First-principles data

## Cl/Ge(001)-(2×1), reaction GeCl2(g) + Cl* → GeCl3* (insertion in a surface bond) at a surface Ge atom, 2.56 nm² cell
r2SCAN+rVV10 results
Ge-Ge bond length of the newly formed bond in the product: 2.44 Å
d(Ge-Cl) of the new bond, product: 2.17 Å